Simulation summary

Formula  System  Theory  Remark  E_f(E_F,electrode) relative to molecular H2 [eV]
extra H atom at an interstitial site in a stack of monoclinic HfO2(010) between Mo(110) electrodes  host: monoclinic HfO2, distance from electrode surface plane: 3.5 Å at interface 1, defects per unit area: 9.4×10¹³ cm⁻²  LAK  one site in one model; the defect moves or rebonds away from this site; only one void was searched; not checked against measurements  0.47